Simulation summary

transition state for gas-phase ligand exchange between RhF₆ and AlCl₃ to give RhClF₅ and AlCl₂F, quartet path, step 2 of 2
functional: ωB97X-D3(BJ)
magnitude of the imaginary wavenumber: 143 cm^-1
length of the additional F-Al bond between the two reactants: 1.78 Å
Mayer bond order (MBO) of the additional F–Al bond linking the reactants: 0.64
Σq_Hirshfeld (atoms of reactant 1): -0.19 e
fragment spin population of reactant 1: 1.91